DFT results

| crystal | symmetry | case | functional | remark | result |
|---|---|---|---|---|---|
| ZrRh5Al4 intermetallic | - | (101) film, thickness t ≈ 9 Å (ordered-cell indices), Ga substitution at the outermost Al sites | HSE | - | theoretical band gap Eg 0.00 eV |
| PdGa4Al intermetallic | I4/mcm, No. 140 | indium-on-palladium substitution (In_Pd), site fraction 1/4 | TM | doubtful | electronic density of states near the Fermi level (within about 0.4 eV) 0.300 states/eV per atom |
| Pt2Ni3GeSi3 | Amm2, No. 38 | - | PET-OMat-S (machine-learned potential) | - | K0 162 GPa |
| BaMoO3 (barium molybdenum oxide) | R-3m, No. 166 | cerium-on-barium substitution (Ce_Ba), site fraction 1/7 | r²SCAN | - | unit cell dimension a 5.697 Å; cell length c 6.984 Å; average of the 12 shortest interatomic distances from the doping site 2.780 Å; relative variation of the volume per atom -0.648 % |
| Ba2TiRuO6 | Fm-3m | - | GGA-PBEsol | doubtful: two programs disagree under PBEsol | electronic density of states near the Fermi level (within about 0.4 eV) 0.309 states/eV per atom; largest local magnetic moment (spin contribution) 1.136 μ_B |
| Pb2CdSeTe2 | P-3m1, No. 164 | - | HSE | - | theoretical largest eigenvalue gap in the neighborhood of the Fermi level 0.603 eV; theoretical HOMO-LUMO energy gap ΔEHL 0.603 eV |
| K3ZnH5 | I4/mcm | - | WC | doubtful: it includes the strain energy of another functional's geometry | formation energy -0.25 eV atom⁻¹ |
| ordered Ni3Zn0.5Cd0.5O7 | R3, No. 146 | - | HSE | - | mixing enthalpy with respect to R-3 Ni3ZnO7 and R-3 Ni3CdO7 13.34 meV per atom |
| In3Te4 | R-3m | Zn substituting for In (site 1 of 2), 1 in 12 | PET-OMAD-S (machine-learned potential) | doubtful: it includes the strain energy of another functional's geometry | ΔE_sub 0.38 eV |
| MgZr3Co2 | P4/mmm | - | PET-OMat-S (machine-learned potential) | - | average volume per atom 18.4 Å3/atom |
| vanadium(II) sulfide(110) | Pnma, No. 62 | 6.9 Å slab | GGA-PBEsol | - | electronic density of states near the Fermi level (within about 0.2 eV) 1.036 states/eV per atom |
| Ca3Al2Si2 (calcium aluminum silicide) | Immm, No. 71 | (010) face, 8.9 Å slab | HSE | - | E_vac − EF 3.32 eV |
| CoCuInBi intermetallic | Pmc2_1, No. 26 | - | BEEF-vdW | - | electronic density of states near the Fermi level (within about 0.2 eV) 0.714 states/eV per atom |
| VNiGa | P-6m2 | (11-20) surface, 6.1 Å film | r²SCAN | - | E_surf 2.22 J m⁻² |
| InAlS3 (indium aluminum sulfide) | Cmc2_1, No. 36 | sheet, 2 ML | PET-OMat-S+D3(BJ) (machine-learned potential) | - | energy of cleavage 0.31 J m⁻² |
| fct CoPt | - | iridium-on-platinum substitution (Ir_Pt), Ir doping level: 25% | GGA-PBEsol | - | unit cell dimension a 2.655 Å; cell length c 3.630 Å; average of the 12 shortest interatomic distances from the doping site 2.626 Å; relative variation of the volume per atom -1.126 % |